C<sub>12</sub>H<sub>8</sub>AgF<sub>3</sub>N<sub>2</sub>O<sub>4</sub>S [P-1] was studied in r2SCAN+rVV10, where its silver 4d occupation number per atom equals 9.8, its band center ε_4d − E<sub>VBM</sub> of occupied Ag states equals -1.62 eV, its carbon 2p occupation number per atom equals 2.6, its band center ε_2p − E<sub>VBM</sub> of occupied C states equals -5.53 eV, its oxygen 2p occupation number per atom equals 4.8 and its band center ε_2p − E<sub>VBM</sub> of occupied O states equals -3.73 eV.
Within r2SCAN shifted to the HSE06 gap, At<sub>2</sub>FrO<sub>6</sub>Rb [Pm] is found to have a RI at 589 nm (along c) of 2.14, a refractive index for 589 nm light polarised parallel to the a-axis of 2.25 and a refractive index along the b axis at 589 nm of 2.28.